Compound & Space group & Theory & Remark & Calculated gap between occupied and unoccupied bands at the sampled k-points (may overestimate the band gap, reported as 0 below 0.1 eV) [eV] \\
\hline
Dy4Mn5Co3 & P63/mmc & PBE & 4f levels left out & 0.00 \\
Sc₂Ni₂Al intermetallic & P4/mbm, No. 127 & PBE & - & 0.00 \\
FeK₂C₂O₆ & Fdd2, No. 43 & r²SCAN & - & 1.01 \\
Na5NiO4 & Pmn21 & r²SCAN & - & 1.49 \\
rubidium magnesium vanadium fluoride (RbMgVF₆) & Imma, No. 74 & PBE+U & - & 2.40 \\
VCoP₂O₈ & P2₁/m, No. 11 & PBE+U & - & 1.16 \\
barium gadolinium copper telluride (BaGdCuTe₃) & Cmcm, No. 63 & PBE+U & - & 0.46 \\
lithium vanadium oxide (LiVO₃) & C2/c, No. 15 & PBE+U & - & 3.05 \\
Ru3NiGeSi2 & Pnma & PBE & - & 0.00 \\
gadolinium praseodymium rhenium boride (GdPrReB₂) & Pnma, No. 62 & PBE+U & 4f levels left out & 0.00 \\
strontium chromium tantalum oxide (SrCr₂Ta₂O₉) & Aea2, No. 41 & r²SCAN & - & 1.25 \\
InFe3O6 & C2/m & r²SCAN & - & 1.01 \\
V₂SO₆ & P4₂/mnm, No. 136 & r²SCAN & - & 0.00 \\
vanadium cobalt boride (V₄Co₂B) & Fd3̄m, No. 227 & PBE & - & 0.00 \\
tin zinc iron oxide (SnZn₃Fe₈O₁₆) & P4̄m2, No. 115 & PBE+U & - & 0.39 \\
samarium cobalt carbide (SmCo₄C₄) & P4₂/nmc, No. 137 & PBE & 4f levels left out & 0.00 \\
Zr₃MnFe₈ intermetallic & R3m, No. 160 & PBE & - & 0.00 \\
Tm3Mn3Sb4 & Fdd2 & PBE & 4f levels left out & 0.00 \\
CrBaSi₃O₉ & P6̄c2, No. 188 & r²SCAN & - & 0.43 \\
copper manganese niobium oxide (Cu₂Mn₃NbO₈) & P6₃mc, No. 186 & PBE+U & - & 0.00 \\
Sr4Er2Co6O13 & Fmmm & r²SCAN & 4f levels left out & 0.69 \\
cesium rubidium manganese fluoride (Cs₂RbMnF₇) & P4/mbm, No. 127 & PBE+U & - & 1.68 \\
CoTeO₃ & Pnma, No. 62 & r²SCAN & - & 1.41 \\
titanium chromium germanide (TiCr₆Ge₆) & P6/mmm, No. 191 & PBE & - & 0.00 \\